Calculations on the reaction O-H* + MoCl5 → O-MoCl4* + HCl at a full inhibitor layer of acetic acid (bound by AcOH + OH* → C2H3O2* + H2O; 3.4 per nm²), less one molecule per cell, on amorphous SiO2 with 4.1 OH per nm² (1.45 nm² cell, gas at 10 Pa) with transition-state theory on HSE06-D3(BJ)//r2SCAN+rVV10 (remark: not checked against measurements; one patch of a glass that a learned potential made; the slab has a lower form; with estimated vibrations) yield a log10 of the net rate per site in s⁻¹, ignoring competing reactions (250 °C) of -1.8, a log10 of the net rate per site in s⁻¹, ignoring competing reactions (400 °C) of -1.6 and a log10 of the net rate per site in s⁻¹, ignoring competing reactions (550 °C) of -1.4.
Calculations on the reaction N-H* + AlMe2(OiPr) → N-AlMe(OiPr)* + CH4 (AlMe2(OiPr) = isopropoxodimethylaluminium) on amorphous Si3N4 with surface densities of 4.3 NH2 and 4.3 NH per nm² (A = 1.16 nm², P = 10 Pa) with transition-state theory on optB88-vdW//r2SCAN+rVV10 (remark: r2SCAN+rVV10 missed its lab check on sticking probabilities; its edge-sharing tetrahedra may be unusually reactive; one patch of a glass that a learned potential made; the slab has a lower form; with estimated vibrations) yield a log10 of the net rate per site in s⁻¹, ignoring competing reactions (150 °C) of -2.1, a log10 of the net rate per site in s⁻¹, ignoring competing reactions (250 °C) of 0.8, a log10 of the net rate per site in s⁻¹, ignoring competing reactions (350 °C) of 1.9 and a log10 of the net rate per site in s⁻¹, ignoring competing reactions (450 °C) of 1.3.
With transition-state theory on r2SCAN+rVV10, we obtain for the reaction [C2H3O2]* + Ru(EtCp)(NC4H4) → EtCp* + [C2H3O2]Ru(NC4H4)* (Ru(EtCp)(NC4H4) = (ethylcyclopentadienyl)(pyrrolyl)ruthenium) at a full inhibitor layer of acetic acid (bound by AcOH → C2H3O2* + ½ H2; 7.6 per nm²), less one molecule per cell, on clean Ru(0001) surface (A = 1.57 nm², P = 10 Pa) (remark: not checked against measurements; from a constrained structure, not a true saddle; the final products' energy is unknown; with estimated vibrations) a log10 of the net rate per site in s⁻¹, ignoring competing reactions (150 °C) of -52.1, a log10 of the net rate per site in s⁻¹, ignoring competing reactions (250 °C) of -42.4 and a log10 of the net rate per site in s⁻¹, ignoring competing reactions (350 °C) of -35.7.